First-principles data

| Crystal | Functional | Remark | Result |
|---|---|---|---|
| HoTl(110) (Pm-3m)/ZnTe(110) (F-43m) | r2SCAN+rVV10 with HSE06 band edges | this method failed a lab check: a barrier's change between two metals on one substrate; 4f levels left out | n-SBH 0.917 eV; p-SBH 1.12 eV |
| Ti5Si3(10-10) (P6_3/mcm) on an As2Te3(001) (C2/m) substrate | r2SCAN+rVV10 | - | shortest nearest-neighbour distance across the interface 2.35 Å; interface dipole -0.433 eV |
| R-3m Ba3V2O8(01-15) on I-42d CuInSe2(103) | r2SCAN+rVV10 with HSE06 band edges | - | VBO (Ba3V2O8 − CuInSe2) -3.50 eV; CBO (Ba3V2O8 − CuInSe2) 1.10 eV |
| HoMg(100) (Pm-3m) on a Sb2S3(100) (Pnma) substrate | r2SCAN+rVV10 | this method failed a lab check: work of separation | W_sep 4.44 J m⁻² |
| Fm-3m GeTe(100) on R3m KNO3(11-20) | r2SCAN+rVV10 with HSE06 band edges | - | VBO (GeTe − KNO3) 3.63 eV; CBO (GeTe − KNO3) -1.15 eV |
| PrCd(100) (Pm-3m) on a WO3(001) (P4/nmm) substrate | r2SCAN+rVV10 | this method failed a lab check: work of separation | W_sep 3.91 J m⁻² |
| TiRu(110) (Pm-3m)/CaNb2O6(010) (Pbcn) | r2SCAN+rVV10 with HSE06 band edges | this method failed a lab check: a barrier's change between two metals on one substrate | n-SBH 0.836 eV; p-SBH 4.45 eV |
| SrF2(111) (Fm-3m)/PbI2(0001) (P6_3mc) [4H polytype] stack | r2SCAN+rVV10 with HSE06 band edges | - | VBO (SrF2 − PbI2) -3.22 eV; CBO (SrF2 − PbI2) 3.65 eV |